Cd4HgS5 (P63mc); Stillinger-Weber (force field); volume: 25 Å³ per atom
stannite Cu₂FeSnS₄, +4.5% uniaxial strain along [110], other dimensions held; RPBE; density of states within about 0.2 eV of the Fermi level: 0.302 states/eV per atom; spin polarisation near the Fermi level: -61.07 %; largest spin moment on one atom: 3.225 μB
Cr6GaBi (P-6m2); DFT-LDA; net moment: 0.0 μB per atom
Sn₂CGe (P3m1); PET-MAD-S 1.6 (machine-learned potential); elastic constant C44: 31.95 GPa